formula & symmetry & case & theory & remark & result \\
\hline
Sc3Cu2Zn3 & P-62m & - & PET-OMAD-S (machine-learned potential) & - & bulk modulus 85 GPa \\
RbBaAgVSe4 & I-4 & - & GGA-PBEsol & without LO-TO splitting & highest zone-center phonon 324 cm⁻¹ \\
MgSiSb2 & Cm & - & HSE & doubtful & calculated smallest direct gap 0.252 eV \\
TaMo2S5Se & P3m1 & - & r2SCAN+SOC & - & density of states within about 0.2 eV of the Fermi level 0.261 states/eV per atom \\
Ti4CN2O & P2/m & - & MACE-MPA-0 (machine-learned potential) & - & formation energy -1.81 eV per atom \\
Co3PtAl4 & R3 & - & GGA-PBEsol & - & volume 12.5 Å³ per atom \\
La2Rh & Pnnm & - & r²SCAN & - & calculated band gap 0.00 eV \\
Mo3WO12 & P1 & +1.5% biaxial strain in the (001) plane & GGA-PBEsol & doubtful & static dielectric constant 19.1 \\
BiSBr & P2_1/m & biaxially strained by -0.8% in the (100) plane & r2SCAN+D3(BJ) & - & lowest optical phonon at the zone centre (negative if imaginary) 39.59 cm⁻¹ \\
Ga4PAsSb2 & Pmm2 & - & GGA-PBEsol & - & formation energy -0.19 eV per atom \\
BaSr3Pd4Ag2 & C2 & - & PET-OMAD-S (machine-learned potential) & - & bulk modulus 57 GPa \\
CoPt2NiSi2 & R3m & (0001) plane strained biaxially by +1.5%, remaining dimensions unchanged & SevenNet-0 (machine-learned potential) & doubtful: it relaxed to a cell whose proportions differ from the given one's by over 8% & lowest optical phonon at the zone centre (negative if imaginary) 59.79 cm⁻¹ \\